{"compound": "CuPt-ordered InGaAs2", "system": "-1.5% biaxial strain in the (0001) plane, other dimensions held", "method": "DFT-PBE", "average nearest-neighbor distance [Å]": 2.518, "shortest In–neighbor distance in the first coordination shell [Å]": 2.603, "distance from indium to the furthest atom in its first coordination sphere [Å]": 2.660}
{"compound": "SrZrZn4Sb4", "space_group": "P2/m", "system": "+3% biaxial strain in the (001) plane, other dimensions held", "method": "DFT-PBEsol", "average nearest-neighbor distance [Å]": 2.795, "shortest Sb–neighbor distance in the first coordination shell [Å]": 2.679, "distance from antimony to the furthest atom in its first coordination sphere [Å]": 3.226}
{"compound": "TiPtS4", "space_group": "No. 10", "system": "on the lattice of CrPtS4", "method": "rev-vdW-DF2", "average nearest-neighbor distance [Å]": 2.411, "mean distance d_avg of the 6 nearest atoms from the Ti site [Å]": 2.430}
{"compound": "14H-silicon carbide", "space_group": "No. 156", "system": "+3% biaxial strain in the (10-10) plane, other dimensions held", "method": "DFT-PBEsol", "average nearest-neighbor distance [Å]": 1.909, "shortest Si–neighbor distance in the first coordination shell [Å]": 1.909, "distance from silicon to the furthest atom in its first coordination sphere [Å]": 1.949}
{"compound": "NaBaZrBiO6", "space_group": "No. 216", "system": "on the lattice of NaBaZrNbO6", "method": "DFT (LDA)", "average nearest-neighbor distance [Å]": 2.188, "mean distance d_avg of the 6 nearest atoms from the Bi site [Å]": 2.033}
{"compound": "Li2BiNbO6", "space_group": "No. 148", "system": "on the lattice of Li2TaNbO6", "method": "DFT-PBE", "average nearest-neighbor distance [Å]": 1.922, "mean distance d_avg of the 6 nearest atoms from the Bi site [Å]": 2.094}
{"compound": "hafnium monosilicide", "space_group": "No. 65", "system": "on the lattice of TiSi", "method": "DFT-r2SCAN", "average nearest-neighbor distance [Å]": 2.630, "mean distance d_avg of the 12 nearest atoms from the Hf site [Å]": 2.740}
{"compound": "1T-tin disulfide", "system": "+1% biaxial strain in the (0001) plane, other dimensions held", "method": "PBE+D3(BJ)", "average nearest-neighbor distance [Å]": 2.595, "shortest Sn–neighbor distance in the first coordination shell [Å]": 2.595, "distance from tin to the furthest atom in its first coordination sphere [Å]": 2.595}
{"compound": "InLiO", "space_group": "No. 123", "system": "+1.5% biaxial strain in the (001) plane, other dimensions held", "method": "DFT-PBEsol", "average nearest-neighbor distance [Å]": 2.170, "shortest Li–neighbor distance in the first coordination shell [Å]": 2.140, "distance from lithium to the furthest atom in its first coordination sphere [Å]": 2.140}
{"compound": "Mn5Pt2Pd3", "space_group": "No. 10", "system": "+3.6% biaxial strain in the (010) plane, other dimensions held", "method": "DFT-PBE", "average nearest-neighbor distance [Å]": 2.765, "shortest Pt–neighbor distance in the first coordination shell [Å]": 2.753, "distance from platinum to the furthest atom in its first coordination sphere [Å]": 3.104}
{"compound": "AuTlO2", "space_group": "P4mm", "method": "rev-vdW-DF2", "remark": "doubtful", "average nearest-neighbor distance [Å]": 2.237}
{"compound": "InGa2Al2As5", "space_group": "No. 119", "system": "+3% biaxial strain in the (001) plane, other dimensions held", "method": "DFT-PBEsol", "average nearest-neighbor distance [Å]": 2.528, "shortest Ga–neighbor distance in the first coordination shell [Å]": 2.513, "distance from gallium to the furthest atom in its first coordination sphere [Å]": 2.523}
{"compound": "NaBiZr2O6", "space_group": "No. 123", "system": "on the lattice of NaBiTi2O6", "method": "DFT-PBEsol", "average nearest-neighbor distance [Å]": 2.075, "mean distance d_avg of the 6 nearest atoms from the Zr site [Å]": 1.947}
{"compound": "MnFe2Co4Ni5", "space_group": "Pmmm", "system": "+3.6% uniaxial strain along [001], other dimensions held", "method": "DFT-PBEsol", "average nearest-neighbor distance [Å]": 2.471, "shortest Fe–neighbor distance in the first coordination shell [Å]": 2.471, "distance from iron to the furthest atom in its first coordination sphere [Å]": 2.504}
{"compound": "Ti2SnMoS8", "space_group": "No. 12", "system": "+3.6% shear strain between [010] and [100]", "method": "DFT-PBEsol", "average nearest-neighbor distance [Å]": 2.412, "shortest S–neighbor distance in the first coordination shell [Å]": 2.392, "distance from sulfur to the furthest atom in its first coordination sphere [Å]": 2.618}
{"compound": "NbW2MoSi8", "space_group": "No. 10", "system": "+1% biaxial strain in the (010) plane, other dimensions held", "method": "DFT (LDA)", "average nearest-neighbor distance [Å]": 2.617, "shortest Mo–neighbor distance in the first coordination shell [Å]": 2.618, "distance from molybdenum to the furthest atom in its first coordination sphere [Å]": 2.653}
{"compound": "MgTe3", "space_group": "P-421m", "system": "-3% biaxial strain in the (001) plane, other dimensions held", "method": "DFT-PBEsol", "average nearest-neighbor distance [Å]": 2.805, "shortest Mg–neighbor distance in the first coordination shell [Å]": 2.786, "distance from magnesium to the furthest atom in its first coordination sphere [Å]": 2.786}
{"compound": "WTiN2", "space_group": "No. 164", "system": "on the lattice of WMoN2", "method": "DFT-PBEsol", "average nearest-neighbor distance [Å]": 2.157, "mean distance d_avg of the 6 nearest atoms from the Ti site [Å]": 2.146}
{"compound": "Cu4Sc3GaO8", "space_group": "No. 164", "system": "on the lattice of Cu4In3GaO8", "method": "DFT-PBEsol", "average nearest-neighbor distance [Å]": 1.921, "mean distance d_avg of the 6 nearest atoms from the Sc site [Å]": 2.129}
{"compound": "TiSeTe", "system": "sheet, on the lattice of HfSeTe", "method": "DFT-PBE", "average nearest-neighbor distance [Å]": 2.672, "thickness excluding van der Waals radii [Å]": 3.066, "mean distance d_avg of the 6 nearest atoms from the Ti site [Å]": 2.718}
{"compound": "Pd2Co2GeSi", "space_group": "P-6m2", "system": "on the lattice of Pd2Ir2GeSi", "method": "DFT-PBEsol", "average nearest-neighbor distance [Å]": 2.484, "mean distance d_avg of the 14 nearest atoms from the Co site [Å]": 2.780}
{"compound": "Pb2CGe", "space_group": "No. 115", "system": "+2.25% shear strain between [001] and [100]", "method": "DFT-PBE", "average nearest-neighbor distance [Å]": 2.483, "shortest C–neighbor distance in the first coordination shell [Å]": 2.399, "distance from carbon to the furthest atom in its first coordination sphere [Å]": 2.413}
{"compound": "MgZnSnO4", "space_group": "No. 74", "system": "+3% biaxial strain in the (001) plane, other dimensions held", "method": "DFT-PBEsol", "average nearest-neighbor distance [Å]": 2.071, "shortest Zn–neighbor distance in the first coordination shell [Å]": 2.157, "distance from zinc to the furthest atom in its first coordination sphere [Å]": 2.192}
{"compound": "orthorhombic nickel germanide", "system": "+2% uniaxial strain along [010], other dimensions held", "method": "DFT-PBE", "average nearest-neighbor distance [Å]": 2.365, "shortest Ni–neighbor distance in the first coordination shell [Å]": 2.365, "distance from nickel to the furthest atom in its first coordination sphere [Å]": 2.859}
{"compound": "LiSbS2", "space_group": "No. 166", "system": "on the lattice of LiSbSe2", "method": "DFT-PBEsol", "average nearest-neighbor distance [Å]": 2.807, "mean distance d_avg of the 6 nearest atoms from the S site [Å]": 2.818}
{"compound": "WSSe", "system": "freestanding sheet, +1.6% biaxial strain in its plane", "method": "DFT-r2SCAN", "average nearest-neighbor distance [Å]": 2.467, "thickness excluding van der Waals radii [Å]": 3.187, "shortest W–neighbor distance in the first coordination shell [Å]": 2.430, "distance from tungsten to the furthest atom in its first coordination sphere [Å]": 2.539}
{"compound": "Ni2AgCuAl2", "space_group": "No. 38", "system": "+3.6% biaxial strain in the (001) plane, other dimensions held", "method": "DFT-PBEsol", "average nearest-neighbor distance [Å]": 2.481, "shortest Al–neighbor distance in the first coordination shell [Å]": 2.459, "distance from aluminum to the furthest atom in its first coordination sphere [Å]": 3.201}
{"compound": "TiSnS4", "system": "freestanding sheet, on the lattice of HfSnS4", "method": "DFT-PBEsol", "average nearest-neighbor distance [Å]": 2.478, "thickness excluding van der Waals radii [Å]": 2.816, "mean distance d_avg of the 6 nearest atoms from the Ti site [Å]": 2.461}
{"compound": "InGaO3", "space_group": "No. 155", "system": "+1% biaxial strain in the (0001) plane, other dimensions held", "method": "DFT-PBEsol", "average nearest-neighbor distance [Å]": 2.046, "shortest O–neighbor distance in the first coordination shell [Å]": 1.998, "distance from oxygen to the furthest atom in its first coordination sphere [Å]": 2.107}
{"compound": "Bi2CoNiO6", "space_group": "No. 99", "system": "+2% uniaxial strain along [001], other dimensions held", "method": "rev-vdW-DF2", "average nearest-neighbor distance [Å]": 1.986, "shortest Co–neighbor distance in the first coordination shell [Å]": 1.830, "distance from cobalt to the furthest atom in its first coordination sphere [Å]": 1.885}
{"compound": "Ti3Co2NiSi3", "space_group": "No. 38", "system": "+3% uniaxial strain along [100], other dimensions held", "method": "DFT-PBEsol", "average nearest-neighbor distance [Å]": 2.407, "shortest Ti–neighbor distance in the first coordination shell [Å]": 2.574, "distance from titanium to the furthest atom in its first coordination sphere [Å]": 3.098}
{"compound": "ZrTe2O8", "system": "freestanding sheet, on the lattice of ZrMo2O8", "method": "DFT-PBEsol", "average nearest-neighbor distance [Å]": 1.845, "thickness excluding van der Waals radii [Å]": 7.384, "mean distance d_avg of the 4 nearest atoms from the Te site [Å]": 1.832}